{"compound": "missing aluminum atom near the interface of Al0.25Ga0.75N coherently grown on GaN(0001)", "system": "1.6 Å into Al0.25Ga0.75N from interface 1, Ga-face (0001) GaN against Al0.25Ga0.75N, site bonded to 4 N", "method": "HSE06 hybrid DFT", "remark": "one site in one model; the defect moves or rebonds away from this site", "total spin magnetisation in charge state +3 [Bohr magnetons]": 0.00, "d(N–N), shortest across the vacancy in the +3 charge state [angstrom]": 1.26}
{"compound": "one Zr atom on free-standing monolayer InSe with one Se vacancy in the upper face", "method": "HSE06+rVV10 on r2SCAN+rVV10 geometries", "remark": "the same calculation in r2SCAN+rVV10 missed its lab check", "Eb at the lowest-energy site, relative to the free atom (positive = bound) [eV]": 5.63, "ΔETS for atom permeation, referenced to the gas-phase atom [eV]": -3.85, "most favorable site energy, adatom on the perfect sheet as reference [eV]": -3.68, "ETS for penetration vs. adatom on the pristine sheet [eV]": -1.90}